Calculated properties

crystal & space group & theory & remark & E$_{f}$ [eV/atom] \\
\hline
Sc$_{4}$InSnC$_{2}$ & P-6m2 & PET-OMAD-S (machine-learned potential) & - & -0.67 \\
NpSbTe & P4/nmm & DFT (LDA) & - & -0.35 \\
HfCuSn & P-62m & DFT-r2SCAN & - & -0.23 \\
SrCoAl$_{2}$ & P2$_{1}$/m & r2SCAN+rVV10 & doubtful: it includes the strain energy of another functional's geometry & -0.24 \\
SrCuSe$_{2}$ & P4/mmm & SevenNet-0 (machine-learned potential) & - & -0.95 \\
SrAu$_{2}$SnSe$_{4}$ & I222 & MACE-MPA-0 (machine-learned potential) & doubtful: it relaxed to a cell whose proportions differ from the given one's by over 8% & -0.67 \\
C$_{4}$H$_{8}$N$_{2}$O$_{4}$ & C2/m & MACE-MPA-0 (machine-learned potential) & doubtful: it includes the strain energy of another functional's geometry & -0.71 \\
CrRh$_{2}$ & I4/mmm & MACE-MPA-0 (machine-learned potential) & - & -0.09 \\